- Ba₃LaTe₄ [Cmmm]: r²SCAN+rVV10 field gradient Vzz (La) 0.87 ×10²¹ V/m², field gradient's asymmetry (La) 0.91, quadrupole coupling size (La) 4.32 MHz, highest NQR line (La) 0.843 MHz
- C₄H₈O₂ [P1̄]: HSE06 calculated least direct gap 7.04 eV, calculated band gap with spin-orbit coupling 7.02 eV
- K₃Fe₂Cl₉ [P3̄m1]: r²SCAN+U+rVV10 formation energy -1.59 eV per atom
- (NH₄)₂MnCl₄·2H₂O [I4̄2m]: r²SCAN+U+rVV10 shifted to the HSE06 gap refractive index at 589 nm (across c) 1.70, refractive index at 589 nm (along c) 1.66; vs experiment: (NH4)2MnCl4(H2O)2 (phase not stated): refractive index 1.644 (at 589 nm, in the basal plane), refractive index 1.607 (at 589 nm, along c)
- Y₈PtSb₃Te₄ [R3̄m]: r²SCAN+rVV10 (remark: metallic, and in good metals electrons carry most of the heat) bulk over shear modulus 1.69, longitudinal sound speed 4.21 km/s, transverse sound speed 2.42 km/s, mean sound speed 2.68 km/s, Debye temperature 260 K, minimum lattice thermal conductivity 0.53 W/(m K)
- YZr₂Zn [P4mm]: r2SCAN absorption of a small sphere in water (400 to 700 nm) 17 μm²/μm³, absorption of a small sphere in water (700 to 1350 nm) 4.9 μm²/μm³
- Fr4RuO4 [I4/m]: r²SCAN+rVV10 volume 25.4 Å³ per atom
- Cu₄Au₄Ge [I4/mmm]: r2SCAN volume 15.0 Å³ per atom
- Co₃Rh₂ [C2/m]: r2SCAN volume 12.4 Å³ per atom
- Ca3Au9Al2 [Immm]: r2SCAN field gradient Vzz (Al) -1.56 ×10²¹ V/m², field gradient's asymmetry (Al) 0.54, quadrupole coupling size (Al) 5.53 MHz, highest NQR line (Al) 1.58 MHz
- RbAgPtF₆ [P312]: r²SCAN shifted to the HSE06 gap refractive index at 589 nm (across c) 1.58, refractive index at 589 nm (along c) 1.52
- AgZn₅ [Amm2]: r2SCAN resistivity times mean free path along worst axis 11.5 ×10⁻¹⁶ Ω m²
- Y₂IrAl₄Ge₂ [I4/mmm]: r2SCAN resistivity times mean free path along worst axis 87.3 ×10⁻¹⁶ Ω m²
- MgMn4S8 [F-43m]: r2SCAN mean Bader basin volume (Mg) 6.2 Å³, mean Bader basin volume (Mn) 9.6 Å³, mean Bader basin volume (S) 25.9 Å³
- Ti₆CoRh [I4/mmm]: r2SCAN resistivity times mean free path along worst axis 24.4 ×10⁻¹⁶ Ω m²
- perovskite KNiF3 [Pm-3m]: r²SCAN+U distance to the next valence band of its spin 0.00 eV
- K₂SnO₂ [P2₁2₁2₁]: r2SCAN mean Bader charge (K) 0.81 e, mean Bader charge (Sn) 1.14 e, mean Bader charge (O) -1.38 e
- La₇Sn₃N₂ [Cmmm]: r2SCAN formation energy -1.08 eV per atom
- YNi2Al [P63/mmc]: r2SCAN mean Bader charge (Y) 1.67 e, mean Bader charge (Ni) -1.57 e, mean Bader charge (Al) 1.47 e
- Ce₃Pb₅Sn₂ [Cmmm]: r2SCAN electrons per atom (filled shells, Ce 5d) 2.2, band centre from the Fermi level (filled shells, Ce 5d) -2.20 eV, electrons per atom (filled shells, Ce 4f) 1.2, band centre from the Fermi level (filled shells, Ce 4f) -0.42 eV, electrons per atom (filled shells, Pb 6s) 1.6, band centre from the Fermi level (filled shells, Pb 6s) -8.43 eV
- ScTaPd₂Sn₂ [Pmn2₁]: r2SCAN formation energy -0.61 eV per atom
- NaMnAm₃Ti₃O₁₂ [P1]: r²SCAN+U nearest neighbours (Ti–O) 1.84 Å, nearest neighbours (Mn–O) 2.07 Å, nearest neighbours (Am–O) 2.29 Å, nearest neighbours (Na–O) 2.32 Å
- TlAlP₄O₁₂ [C2/m]: r2SCAN field gradient Vzz (Tl) 4.32 ×10²¹ V/m², field gradient's asymmetry (Tl) 0.66, field gradient Vzz (Al) -1.05 ×10²¹ V/m², field gradient's asymmetry (Al) 0.41, quadrupole coupling size (Al) 3.73 MHz, highest NQR line (Al) 1.08 MHz
- Mg₅Au₆Zn [Immm]: r2SCAN plasma frequency 7.81 eV, rms Fermi velocity 12.6 ×10⁵ m/s, resistivity times mean free path 10.5 ×10⁻¹⁶ Ω m², lowest plasma frequency 7.36 eV, highest plasma frequency 8.24 eV, resistivity times mean free path along best axis 9.56 ×10⁻¹⁶ Ω m²